First-principles data

* a-InGaZnO4, O atom (bonded to 3 In and 1 Zn at 1.89 to 2.27 Å), defect-free, quenched sample 8: r2SCAN with semicore states (remark: such values missed their lab check; a learned potential made the glass) ¹⁷O quadrupole coupling C_Q (eQV_zz/h) 2.14 MHz